Simulation summary

[GGA-PBEsol] Mg2Be3SSe4 (R3m): orientationally averaged effective hole mass (harmonic average) = 0.616 m_0
[r²SCAN] La4SnPbO10 (P2/m), +4.5% uniaxial strain along [010]: orientationally averaged effective hole mass (harmonic average) = 1.930 m_0, energy difference ΔE with respect to the unstrained lattice = 18.66 meV/atom, applied uniaxial stress (σ > 0 for tension) = 9.442 GPa
[r²SCAN] Ba3Te2O9 (R-3m) (remark: doubtful): orientationally averaged effective hole mass (harmonic average) = 1.586 m_0
[HSE06] RaCaScPO6 (F-43m) (remark: doubtful): orientationally averaged effective hole mass (harmonic average) = 1.587 m_0
[rev-vdW-DF2] WSBr4 (tungsten thiotetrabromide) (P-1) (remark: doubtful): orientationally averaged effective hole mass (harmonic average) = 1.542 m_0
[GGA-PBEsol] IrTaO4 (P2/c): orientationally averaged effective hole mass (harmonic average) = 1.501 m_0, G_VRH = 75.30 GPa, Young's modulus E in the Hill approximation = 204.8 GPa, Poisson's ratio (Voigt–Reuss–Hill average) = 0.360, vL (polycrystal) = 5.588 km/s
[mBEEF] CdTiN2 (I41/amd) (remark: doubtful: the gap is so narrow that the bands may be inverted): orientationally averaged effective hole mass (harmonic average) = 0.607 m_0
[r²SCAN] MgHg2Zn2Se5 (R3m): orientationally averaged effective hole mass (harmonic average) = 0.179 m_0, G_VRH = 18.33 GPa, Young's modulus E in the Hill approximation = 49.43 GPa, C11 = 77.73 GPa, C12 = 41.77 GPa
[GLLB-SC] okayamalite (Ca2B2SiO7), -1% uniaxial strain along [100] (remark: doubtful): orientationally averaged effective hole mass (harmonic average) = 3.530 m_0
[rSCAN] PbMnMgF6 (P312): orientationally averaged effective hole mass (harmonic average) = 5.223 m_0, maximum site-projected spin moment = 4.600 μ_B
[GGA-PBEsol] InScZnO4 (R3m), +2% biaxial strain in the (0001) plane (remark: doubtful): orientationally averaged effective hole mass (harmonic average) = 0.742 m_0
[r²SCAN] AgCuAl2S4 (I-42m), at 20 GPa: orientationally averaged effective hole mass (harmonic average) = 0.614 m_0